Simulation summary

| crystal | system | functional | remark | 0 K thermochemical threshold energy [eV] |
|---|---|---|---|---|
| process SF5Br(g) + e⁻ → SF5(g) + Br⁺(g) + 2e⁻ | - | CCSD(T)//ωB97X-D3(BJ) | not checked against measurements | 13.58 |
| ionizing electron–Cr(C2H4)(CO)5 collision producing Cr(C2H4)(CO)4 + CO⁺ + 2e in the gas phase | - | ωB97M-V//ωB97X-D3(BJ) | not checked against measurements | 15.54 |
| gas-phase dissociative electron attachment e⁻ + ScH(iPr)2 → ScH(iPr)⁻ + iPr | - | r²SCAN-D4//ωB97X-D3(BJ) | not checked against measurements | 1.90 |
| gas-phase dissociative ionization e⁻ + Ti(NMe2)3 → Ti(NMe2)2 + NMe2⁺ (rearranged) + 2 e⁻ | - | B2GP-PLYP-D3(BJ)//ωB97X-D3(BJ) | not checked against measurements | 9.39 |
| gas-phase dissociative ionization e⁻ + GaCl2(hfac) → GaCl(hfac)⁺ + Cl + 2 e⁻ | hfac: hexafluoroacetylacetonato | B2GP-PLYP-D3(BJ)//ωB97X-D3(BJ) | not checked against measurements | 11.64 |
| gas-phase dissociative electron attachment e⁻ + Si(OMe)3(dmp) → Si(OMe)2(dmp) + OCH3⁻ | dmp: 3-dimethylaminopropyl | ωB97M-V//ωB97X-D3(BJ) | not checked against measurements | 3.69 |
| gas-phase dissociative ionization e⁻ + MnCp(CO)(NH3) → MnCp(NH3)⁺ + CO + 2 e⁻ | - | B2GP-PLYP-D3(BJ)//ωB97X-D3(BJ) | not checked against measurements; a ground state's spin is unsure; spin-contaminated | 5.32 |
| gas-phase dissociative ionization e⁻ + YCl2(NHtBu) → YCl(NHtBu)⁺ (rearranged) + Cl + 2 e⁻ | - | B2GP-PLYP-D3(BJ)//ωB97X-D3(BJ) | not checked against measurements | 10.92 |